Calculated properties

We ran DFT-PBEsol on a Hf-on-Sc substitution (next to 12 Co, 1 Sc and 3 Zr) in Co8Sc3Zr (R3m, no. 160) (1-in-9 replacement) and found that its substitutional energy is -0.07 eV.
We ran DFT-r2SCAN on the (110) surface of CaCuO2 (Cmmm) (13.5 Å film) and found that its work function φ is 5.83 eV.
When a Mn-on-Ti substitution in In2TiZn (P4/mmm, no. 123) (25% Mn-doped) is calculated with WC, the average DOS within approximately ±0.4 eV of the Fermi level is 0.499 states/eV per atom, the spin polarization near the Fermi level is 15.77 %, the net spin magnetisation per cell is 3.535 μB and the maximum spin magnetic moment on a single atom is 3.525 μB.
We ran DFT-r2SCAN on an AgITe(100) slab (C2/m, no. 12) (film thickness 10.9 Å) and found that its E_vac − E_VBM is 5.49 eV.
We ran MACE-MPA-0 (machine-learned potential) on Mn2Pb3Sn (Fmm2, no. 42) and found that its heat of formation is 0.17 eV per atom.
When IrLaZn (P-62m, no. 189) is calculated with DFT-HSE06, the average DOS within approximately ±0.4 eV of the Fermi level is 0.386 states/eV per atom.
When a (110)-oriented film of F6SrTi (thickness: approx. 9 Å, indexing: ordered cell, substitution: H for outermost F) is calculated with DFT-r2SCAN, the net magnetic moment μ is 0.01 μ_B/atom.
We ran rVV10 on a nanosheet of GeI4Pb (C2/m, no. 12) (2L) (remark: doubtful) and found that its hole effective mass m_h* harmonically averaged over directions is 1.383 m_0.